DFT results

| Crystal | Space group | Case | Functional | Remark | Result |
|---|---|---|---|---|---|
| dissociation of adsorbed IrH(PF3)4 into adsorbed Ir(PF3)4 and H on Ir(111) | - | - | RPBE//rev-vdW-DF2 | this method puts whole depositions too far uphill | reaction energy with each species adsorbed separately 0.64 eV |
| c-Si | - | palladium interstitial (Pd(i)), with the pure elements as reservoirs | r2SCAN with HSE06 band edges | a lower state may be missing; not checked against measurements | ΔH_f (E_F = E_VBM + E_g/2) 0.76 eV; favored charge state for the Fermi level at the gap center 0.00 e |
| a free-standing (111) film of 5 cation layers cut from polar orthorhombic (Pca21) HfO2 | - | polar axis c, with 2 × (OH⁻ added on the positive face and H⁺ added on the negative face) per 45 Å² cell | r2SCAN+rVV10 | not checked against measurements | cation layer 1–2 spacing change vs. bulk (layer 1 at the positive polar face) -0.8 %; cation layer 2–3 spacing change vs. bulk (layer 1 at the positive polar face) -2.6 %; cation layer 3–4 spacing change vs. bulk (layer 1 at the positive polar face) -2.5 %; cation layer 4–5 spacing change vs. bulk (layer 1 at the positive polar face) -0.7 % |
| clean (110) surface of molybdenum | - | surface Mo atom (bonded to 10 Mo, and to N and Sn of the adsorbate; 0.2 Å above the adsorbate-free surface's top heavy atom; one of 2 alike) beside intact adsorbed Sn(NMe2)4, coverage 0.89 per nm² | r2SCAN ΔSCF on r2SCAN+rVV10 geometries | its lab check passed, but had no case like this; at best metastable, as a reacted form is lower | E_B(Mo 3d5/2) (E_F = 0, calibrated to one experimental line) 227.86 eV; XPS chemical shift of Mo 3d5/2 from the substrate component -0.04 eV; initial-state contribution to the Mo 3d5/2 core-level shift relative to the substrate peak 0.11 eV; Mo 3d5/2 core-level shift from the substrate line (final-state part only) -0.15 eV |
| amorphous InGaZnO4 (cooled at 270 K/ps) | - | Zn atom (neighbours O at 1.91, 1.95 and 2.00 Å; H at 1.69 Å; nearest metal Zn at 3.02 Å; 1.69 Å from the defect) at an O vacancy holding one H (charge -1; as H on metal; the missing O was bonded to 2 In and 2 Zn; nearest metals Zn at 1.7 Å, Zn at 1.9 Å, In at 2.7 Å, In at 2.7 Å and Ga at 3.2 Å) | r2SCAN | such values missed their lab check; a learned potential made the glass; metals trap two of the electrons, and in HSE06 such forms are almost never as stable as charge +1; includes a lasting rearrangement of the glass | ⁶⁷Zn quadrupole coupling constant (C_Q) -16.8 MHz; quadrupolar asymmetry parameter η_Q 0.34 |
| single gas-phase pair of neutral Cs and Tl atoms | - | lowest electronic state found, relative to the separate atoms | scalar-relativistic PBE0 | not checked against measurements | pair interaction energy at an interatomic distance of 0.4 Å 9321.9 eV; pair interaction energy at an interatomic distance of 0.45 Å 6550.7 eV; pair interaction energy at an interatomic distance of 0.5 Å 4764.0 eV; pair interaction energy at an interatomic distance of 0.6 Å 2668.6 eV; pair interaction energy at an interatomic distance of 0.7 Å 1554.9 eV; pair interaction energy at an interatomic distance of 0.8 Å 954.2 eV |
| m-ZrO2(010) with TiN(001) top and bottom electrodes and 5.5 additional O atoms per nm² | - | Zr atom (bonded to 7 O at 2.08 to 2.34 Å; 2.6 Å from the defect's centre; 2.9 Å into the monoclinic ZrO2(010) from the electrode's outer plane) at interstitial H (2.0 Å into the monoclinic ZrO2(010) from the electrode's outer plane) in a stack | r2SCAN ΔSCF | atoms' shifts narrowly missed their lab check; one small model of the interface; a final state screened by an electron from the metal, up to 1 eV under the poorly screened one; the oxide's binding energies are probably too high | Zr 3d BE shift vs. ZrF4(g) (solid from E_F, gas from E_vac) -9.11 eV |
| polar orthorhombic (Pca21) HfO2 with Yb on 18.8% of the cation sites and compensating vacancies on 4.69% of the O sites | - | stress-free, one quasi-random Hf26Yb6O61 cell, single domain, axis 1 the long one and 3 along the polarization as counted from fluorite | HSE06 | not checked against measurements; the polar phase is strongly distorted; a more distorted form of the stress-free polar phase is lower | stiffness tensor element c11 326 GPa; stiffness tensor element c22 410 GPa; stiffness tensor element c33 400 GPa; stiffness tensor element c23 131 GPa; stiffness tensor element c13 97 GPa; stiffness tensor element c12 126 GPa |
| α-Al2O3 | R-3c, #167 | vacancy-hydrogen pair (v(Al)–H(i)), charge -1, spin 1/2, about C1 symmetry, nucleus: Al with 6 O at 1.75 to 2.08 Å, 1.94 Å from the atom with the most spin | r2SCAN on HSE06 geometries | the isotropic part lacks core polarization | a_iso(²⁷Al) -14.1 MHz; ²⁷Al anisotropic hyperfine constant b (A∥ = a + 2b) 0.93 MHz |
| gaseous HiPr-amd | - | name: N,N'-diisopropylacetamidine | binary-encounter-Bethe (BEB) theory on Hartree-Fock orbitals with an ωB97M-V threshold | not checked against measurements | rate coefficient for ionization by electron impact (Maxwell–Boltzmann distribution, k_BT_e = 2 eV) 6e-16 m³/s; rate coefficient for ionization by electron impact (Maxwell–Boltzmann distribution, k_BT_e = 3 eV) 4.4e-15 m³/s; rate coefficient for ionization by electron impact (Maxwell–Boltzmann distribution, k_BT_e = 5 eV) 2.9e-14 m³/s; rate coefficient for ionization by electron impact (Maxwell–Boltzmann distribution, k_BT_e = 10 eV) 1.6e-13 m³/s |
| the product complex of the gas-phase protolysis NbF5 + HI → NbF4I + HF | - | singlet | ωB97M-V//ωB97X-D3(BJ) | not checked against measurements | enthalpy relative to the separated reactants at 298 K 18.4 kJ/mol |
| gas-phase dissociative ionization e⁻ + Re(O)Me → ReO⁺ + CH3 + 2 e⁻ | - | - | ωB97M-V//ωB97X-D3(BJ) | not checked against measurements; a ground state's spin is unsure | thermochemical threshold E_th(0 K) 11.93 eV |